Calculations on a C atom (bonded to H and 2 C; one of 5 alike) of intact adsorbed PhSH on Cu(111) (clean surface) (coverage 1.14 per nm²) with PBEsol ΔSCF on r²SCAN+rVV10 geometries (remark: not checked against measurements) yield a core-level C 1s binding-energy shift (relative to C bonded to H and 2 C in gaseous PhSH, 1.39 and 1.39 Å from its heavy neighbours, after adding the adsorbate-free surface's work function) of -0.98 eV.